- low-cristobalite SiO2(101) carrying 4.9 single silanol (≡Si–OH) sites per nm², etch step (*O)3Si(NH2) + H2O(g) → (*O)2Si(NH2)(OH) + *OH (H2O breaking the Si-O back bond), computational cell spanning 1.63 nm² in the surface plane: RPBE//r²SCAN+rVV10 (remark: not checked against measurements) energy change on adsorption of the intact reactant (negative if bound) -0.43 eV
- aqueous cleavage of the Si-Si bond of Si(OH)3-SiH2CH3 (a cluster model of carbon-doped silicon) by water, 3 additional explicit water molecules, pure water, associative mechanism: ωB97M-V/SMD//B3LYP-D4 (remark: this method missed its lab check; the change with temperature is unreliable) activation free energy at 80 °C (largest rise from the reactants or any earlier minimum) 132.5 kJ mol⁻¹, common logarithm of the transition-state theory (TST) rate per bond per second in pure water at 80 °C -6.7, activation free energy at 160 °C (largest rise from the reactants or any earlier minimum) 147.3 kJ mol⁻¹, common logarithm of the transition-state theory (TST) rate per bond per second in pure water at 160 °C -4.8
- monolayer MoS2 capped with amorphous SiO2, Si atom (bonded to 3 O at 1.62 to 1.66 Å and 1 Si at 2.35 Å; 1.6 Å from the defect's centre; 3.1 Å into the amorphous SiO2 from the interface) at an O vacancy (charge 0; 1.8 Å into the amorphous SiO2 from the interface) in a stack: HSE06 on HSE06+D3(BJ) geometries (remark: one small model of the interface) IAO partial charge on Si in the ground state 1.36 e
- amorphous In-Ga mixed oxide with a molar In-to-Ga ratio of 2:1, In atom (bonded to 5 O at 2.03 to 2.18 Å), no defects, quench #4: LAK on r²SCAN geometries (remark: such values missed their lab check, which had only other elements; a learned potential made the glass) ¹¹⁵In NMR quadrupolar coupling parameter C_Q -220 MHz
- reaction Cu(P(CH3)3)(Cp)* → Cu(Cp)* + P(CH3)3* on Al-terminated θ-CuAl2(001) precovered with 2.7 CH3CH(CH2)CH3 per nm², 1.83 nm² of surface per periodic cell: r²SCAN+rVV10//rev-vdW-DF2 (remark: the same calculation in rev-vdW-DF2 missed its lab check on clean surfaces' barriers; the surface itself rearranges; a bond is so stretched that an adsorbate may be little more than its pieces; the layer rearranges into a higher form than its reference, and a lower one may exist; the search may have missed a lower arrangement of the layer) E_a from the adsorbed reactant 0.44 eV
- 4H-SiC (P6_3mc), antisite carbon on the silicon sublattice adjacent to a chlorine substitutional on carbon, on the hexagonal site of C and the quasi-cubic site of Si, magnetic moment 0 μB at charge +3 and 1 μB at charge +2, metastable configuration at charge +2: r2SCAN meta-GGA (remark: such energies were too low in their lab check) vertical emission energy for radiative capture of an electron by the defect in charge state +3 1.71 eV, vertical photoionisation energy for electron release from charge state +2 2.43 eV, E_em for hole capture at q = +2 (vertical, if radiative) 0.17 eV, vertical photoionization energy for hole emission from charge state +3 0.89 eV
- hexagonal La2O3 (P-3m1), Hf on La's site next to a vacancy of La, in its lowest form at each charge: DD-r²SCAN (remark: not checked against measurements) V_rel (q = 0) 4.0 Å³, slope of the defect formation energy versus biaxial strain in the (001) plane (tensile positive) for charge state 0 -84 meV/%, strain sensitivity of the defect formation energy under [100] uniaxial tensile stress, signed minimum over orientations (q = 0) -24 meV/%, maximum ∂E_form/∂ε over orientations, uniaxial tension along [100] with lateral relaxation, charge state 0 -11 meV/%
- amorphous In-Zn mixed oxide with a molar In-to-Zn ratio of 1:2, In atom (bonded to 6 O at 2.08 to 2.31 Å), no defects, quench #6: LAK on r²SCAN geometries (remark: such values missed their lab check, which had only other elements; a learned potential made the glass) ¹¹⁵In NMR quadrupolar coupling parameter C_Q -198 MHz
- AlN (F-43m), in tension along [100], other stresses relaxed: RPBE (remark: not checked against measurements; in r2SCAN an instability sets in before the peak) engineering strain at the peak of the tensile stress–strain curve 45 %
- hydroxylated monoclinic HfO2(-111) slab carrying 2.3 bridging and 2.3 terminal OH groups per square nanometer, band of the torsion of OH bonded to Hf (mixed with the Hf-O stretch of OH bonded to Hf; 3 modes per cell), cell covering 1.3 square nanometres: r²SCAN+rVV10 (remark: such values missed their lab check in r2SCAN+rVV10) ω_harm (lowest mode of the band) 527 1/cm, max. harmonic freq. in the band 533 1/cm
- first intermediate in the aqueous cleavage of the Si-O bond of Si(OH)3-OSO2OH (a cluster model of SiO2 in sulfuric acid) by H3PO4 with H3O⁺, 3 further explicit waters, etchant at 1 mol/L, its parts already together, associative path; at this point: adduct: B3LYP-D4/C-PCM distance between the central Si and the leaving O 1.683 Å
- reaction of MoO2Br2 with PH3 to form MoO2(PH2)Br and HBr in the gas phase: CCSD(T)//ωB97X-D3(BJ) (remark: the same calculation in ωB97M-V missed its lab check on activation energies; its basis overbinds saddles with such heavy atoms, so the barrier is probably too low) enthalpic barrier at 298 K from infinitely separated reactants along the singlet reaction path 117.1 kJ mol⁻¹
- Co(CH3NC(CH3)NCH2)(Me-amd) adsorbed on Co/Si-terminated CoSi2(110), Me-amd: N,N'-dimethylacetamidinate: rev-vdW-DF2 net charge of the adsorbed species by Bader analysis -1.33 e, adsorption-induced work function change at a coverage of one adsorbate per 1.62 nm² -1.68 eV, largest harmonic frequency of the adsorbed species 3053 1/cm
- Al8SbAs7 (F-43m), germanium substitutional on aluminum, ordered-alloy host, Wyckoff position 16e, coordinated by 3 As and 1 Sb (mean bond length 2.49 Å): DD-RSH-CAM nearest-neighbour Ge–As distance, charge state +1 2.46 Å, off-centre displacement of the Ge atom at charge +1 0.03 Å, nearest-neighbour Ge–As distance, charge state 0 2.51 Å, off-centre displacement of the Ge atom at charge 0 0.06 Å
- hydroxylated β-Ga2O3 substrate, (010) face, OH site density 5.8 nm^-2 (terminal) and 5.8 nm^-2 (bridging), reaction OH* + H2O2 → OOH* + H2O (surface group's replacement), cell cross-section 1.37 nm² parallel to the surface: rev-vdW-DF2//r²SCAN+rVV10 (remark: not checked against measurements; the path ends above the lowest product, and the step's own rise may be far lower) max(E_j − E_i) over all states i and later states j of the reaction path, including the desorbed state 1.28 eV
- GaF3(01-12) at its fivefold site, ligand transfer F* + SiHCl(CH3)2 → H* + SiFCl(CH3)2, which hands H to a top Ga atom (originally bonded to 5 F), 2.01 nm² cell: ωB97M-V//r²SCAN+rVV10 (remark: r2SCAN+rVV10 missed its lab check on barriers; a lower path may exist) E_a from the adsorbed state 0.85 eV, relative energy of the transition state, with the separated reactants as zero -0.25 eV, reverse reaction barrier with the products still adsorbed 0.75 eV
- bare θ-TaN(0001), ending in Ta, ordered monolayer of the thiol C12H26S (R-SH → RS* + ½ H2, R = dodecyl), 3.84 molecules per nm², 2 per cell: BEEF-vdW on rev-vdW-DF2 geometries (remark: not checked against measurements) bare-surface work function Φ_0 5.25 eV
- third transition state of the Ta-O bond rupture mechanism in the wet etching of Ta2O5 by aqueous HF2⁻ (cluster model TaO(OH)2-OTaO(OH)2), 1 further explicit water, etchant at 1 mol/L, a path on which the metal first binds the new group; at this point: Ta-O breaks: B3LYP-D4/C-PCM distance between the central Ta and the leaving O 3.153 Å, magnitude of the imaginary frequency ν‡ 61 1/cm
- ZnO, sodium substitutional on zinc adjacent to a missing oxygen atom, charge 0, spin 1/2, about Cs symmetry, nucleus: Zn with 3 O at 1.93 Å, 3.36 Å from the atom with the most spin: DD-PBE0 on HSE06 geometries (remark: this charge is never the stable one; the isotropic part lacks core polarization) isotropic hyperfine coupling constant of ⁶⁷Zn 65.5 MHz, ⁶⁷Zn anisotropic hyperfine constant b (A∥ = a + 2b) 5.82 MHz
- ferroelectric o-phase (Pca21) HfO2 (001) layer between two grounded Mo (110) contacts, 8 cation planes thick, bcc Mo strained to fit the film, abrupt single-domain model, polarization counted from cubic fluorite, with 1/2 O removed for each outermost cation at its top interface, polarized away from the top interface: HSE06 band edges on the r²SCAN+rVV10 line-up (remark: this method missed its lab check) electron Schottky barrier height with polarization pointing away from the interface 2.13 eV, electron SBH at the interface on the head side of the polarization vector 2.92 eV, hole Schottky barrier height with polarization pointing away from the interface 4.04 eV, hole injection barrier at the electrode to which the polarization points 3.25 eV
- one Cr atom on free-standing pristine monolayer h-BN, at 2% biaxial tension, at the transition state for passing through: r²SCAN+rVV10 absolute out-of-plane displacement from the sheet mid-plane 0.34 Å, atoms-in-molecules (AIM) charge on Cr 1.30 e, Hirshfeld moment on Cr 3.10 μ_B, total magnetic moment 4 μ_B, nearest-neighbour Cr–N distance 1.82 Å, nearest-neighbour Cr–B distance 2.14 Å
- amorphous ZrF4, top Zr atom (originally bonded to 6 F) carrying 1 NH3, 1.39 nm² cell: r²SCAN+rVV10 (remark: one site of one small amorphous model) Zr Bader charge 2.86 e, total Bader charge of the ligands 0.15 e, displacement of the Zr atom toward the vacuum -0.10 Å, shortest bond length between the Zr atom and the surface 2.06 Å, CN of Zr to the surface (remaining bonds, excluding ligands) 5
- PtSSe on ZrS2 with the Se plane at the interface (Se-Pt-S upward), AbC AbC stacking, registry given bottom first, anions in caps, strained to a shared lattice constant a: DFT-LDA (remark: not checked against measurements) energy of the valence band top measured from the vacuum level above -6.488 eV, E_C − E_vac,top -6.187 eV
- cubic BN, carbon substitutional on nitrogen adjacent to a missing boron atom, charge -1, spin 1/2, about Cs symmetry, nucleus: N with 4 B at 1.56 to 1.59 Å, 2.48 Å from the atom with the most spin, mean of 2 alike: r²SCAN on HSE06 geometries (remark: in a test radical the isotropic part was over 25% off the all-electron value) isotropic part of the nitrogen-14 hyperfine tensor 6.27 MHz, ¹⁴N anisotropic hyperfine constant b (A∥ = a + 2b) 2.11 MHz
- gaseous CoCl(CO), name: carbonylchlorocobalt: G0W0@ωB97X-D3(BJ)//ωB97X-D3(BJ) (remark: not checked against measurements) IE of occupied level 13, numbered from the top with degenerate levels merged 17.2 eV, IE of occupied level 14, numbered from the top with degenerate levels merged 20.2 eV, IE of occupied level 15, numbered from the top with degenerate levels merged 23.3 eV, IE of occupied level 16, numbered from the top with degenerate levels merged 36.2 eV
- interstitial C near the interface of nitrided SiO2 on 4H-SiC(11-20), 0.9 Å into the 4H-SiC from interface 2, bonded to 1 O at charge +2, bonded to 1 N + 3 Si at charge -2: HSE06 hybrid DFT (remark: one site in one model; shallow levels aren't counted; includes a wider rearrangement of the stack; its depth differs with its charge) stable charge state at the VBM of 4H-SiC 2 e, thermodynamically stable charge state with the Fermi level at the 4H-SiC CBM -2 e
- NiAl (Pm-3m), Y solute, Δμ_i ≤ 0 and vacancy E_f ≥ 0 as the only bounds on the rich limits, no limits from other compounds: optB86b-vdW on r²SCAN geometries (remark: the same calculation in r2SCAN missed its lab check; may not be converged with the cell's size; this route is in doubt) activation energy for Ni-vacancy-mediated diffusion at equilibrium under Ni-rich conditions, referenced to the most stable site 6.17 eV, Al-rich equilibrium activation enthalpy of diffusion via V_Ni, with its most stable site as the zero of energy 2.97 eV
- H2O2-mediated oxidation of the Ge–Ge bond of GeH(GeH3)(SiH3)-GeH3 (a molecular model of SiGe) in water, oxidation by a one-step mechanism, 1 mol dm⁻³ etchant, 3 explicit water molecules added: PBE0-D3(BJ)/SMD//B3LYP-D4 (remark: this method missed its lab check; the change with temperature is unreliable; another saddle is lower in this method; ωB97M-V's barriers for Ge and SiGe are far above those from measured etch rates) log₁₀(k_TST/s⁻¹) per bond (80 °C, [etchant] = 1 M) -13.1
- bare monoclinic WO3(001), ordered monolayer of the carboxylic acid C8H8O2 (R-COOH → RCOO* + H*, R = benzyl, H* on a surface anion), 3.69 molecules per nm², 2 per cell: BEEF-vdW on rev-vdW-DF2 geometries (remark: this kind of calculation missed its lab check; such changes were mostly too negative; protons moved, so the layer isn't quite the equation's product) vacuum level shift ΔE_vac on coating, excluding band bending -2.07 eV
- (101) facet of ZnF2, reaction Zn* + F* + CH4(g) → Zn(CH3)* + HF(g) at a top Zn atom (originally bonded to 5 F), simulation cell with a 1.32 nm² cross-section parallel to the surface: HSE06-D3(BJ)//r²SCAN+rVV10 (remark: not checked against measurements) ΔE_rxn for the ligand-uptake step 1.91 eV
- GaN, magnesium substitutional on gallium adjacent to a zinc substitutional on gallium, charge -1, spin 1/2, about C1 symmetry, nucleus: Ga with 4 N at 1.92 to 1.95 Å, 1.92 Å from the atom with the most spin, mean of 2 alike: DD-PBE0 on HSE06 geometries N↑ − N↓ in the atom's Voronoi cell -0.004 electrons
- F-modified Cu(111) (6.1 F nm⁻² added to the bare surface), recoil ejection of F from the surface, F knocked outward at 0° to the surface normal, no atom higher, 3 F-Cu bonds to the substrate, 0.66 nm² supercell at 0 K: r²SCAN molecular dynamics (remark: this method missed its lab check on differences between elements' cohesive energies; from the kinematics of one elastic head-on hit from behind, so not a sputtering threshold) He ion energy at which the maximum energy transfer equals the threshold recoil energy 7.26 eV, Ne ion energy at which the maximum energy transfer equals the threshold recoil energy 4.18 eV, Ar ion energy at which the maximum energy transfer equals the threshold recoil energy 4.78 eV, Kr ion energy at which the maximum energy transfer equals the threshold recoil energy 6.93 eV, Xe ion energy at which the maximum energy transfer equals the threshold recoil energy 9.45 eV, threshold electron energy for knock-on ejection 35.0 keV